DFT results

DFT (r2SCAN) run on HfPt2Zn3 [P6/mmm] finished: resistivity times mean free path along worst axis = 17.0 ×10⁻¹⁶ Ω m²
DFT (r2SCAN) run on PdTi₂C [R-3m] finished: interband ε2 (0.5 eV) = 52, interband ε2 (0.75 eV) = 48, interband ε2 (1 eV) = 37, interband ε2 (1.25 eV) = 31, interband ε2 (1.5 eV) = 23, interband ε2 (2 eV) = 14